Calculated properties

- MoCl4 adsorbed on Mo(110) precovered with 8.0 Cl per nm², 1.12 nm² cell: rev-vdW-DF2 (remark: the layer rearranges into a higher form than its reference, and a lower one may exist; an adsorbed state may be short-lived) net charge of the adsorbed species by Bader analysis -1.01 e, adsorption-induced work function shift Δφ 0.51 eV, highest-frequency harmonic mode of the adsorbate 364 1/cm
- Ru(Me-amd)2(CO)2 adsorbed on Ru(0001) precovered with 5.0 O per nm², 1.59 nm² cell, Me-amd: N,N'-dimethylacetamidinate: rev-vdW-DF2 net charge of the adsorbed species by Bader analysis -0.64 e, adsorption-induced work function shift Δφ -1.62 eV, highest-frequency harmonic mode of the adsorbate 3054 1/cm
- SiH$_2$ precursor or reactant on a fluorinated α-Al$_2$O$_3$(0001) surface with 15.3 bridging fluorine atoms per nm², not dissociated, surface concentration 0.73E14 cm-2: r2SCAN+rVV10 (remark: at best metastable, as a reacted form is lower in r2SCAN+rVV10) net charge of the adsorbed species by Bader partitioning 0.02 e, adsorbate-induced shift of the vacuum level 0.19 eV
- Ti(CH3)2Cp adsorbed on N/Ti-terminated TiN(100): rev-vdW-DF2 net charge of the adsorbed species by Bader analysis -0.14 e, Δφ on adsorption at 1.07 nm² per adsorbate -0.06 eV, highest-frequency harmonic mode of the adsorbate 3151 1/cm
- SiHCl/Rh(211): rev-vdW-DF2 (remark: some starts fell apart, so it may be short-lived) net charge of the adsorbed species by Bader analysis 0.45 e, Δφ on adsorption at 1.07 nm² per adsorbate 0.15 eV, highest-frequency harmonic mode of the adsorbate 1520 1/cm
- Ir(MeCp)(cod) adsorbed on Ir(111) precovered with 5.6 NH per nm², 1.61 nm² cell, cod: 1,5-cyclooctadiene: rev-vdW-DF2 (remark: the layer has a lower arrangement that the search missed; the search may have missed a lower arrangement of the layer) net charge of the adsorbed species by Bader analysis -0.02 e, adsorption-induced work function shift Δφ -0.04 eV, highest-frequency harmonic mode of the adsorbate 3147 1/cm
- W(NtBu)2(NMe2)2 adsorbed on dried amorphous SiO2, with strained, exposed Si and 1.4 free OH per nm², not dissociated, surface concentration 0.34E14 cm-2: r2SCAN+rVV10 (remark: one small patch, and a learned potential made the glass; the surface is metastable, as it has a lower form) net charge of the adsorbed species by Bader partitioning 0.02 e, adsorbate-induced shift of the vacuum level -0.92 eV
- Mo(CO)6 on amorphous HfO2 with 6.7 OH/nm², coverage 0.84 per nm², intact: r2SCAN+rVV10 (remark: one small patch, and a learned potential made the glass) net charge of the adsorbed species by Bader partitioning -0.03 e, adsorbate-induced shift of the vacuum level -0.02 eV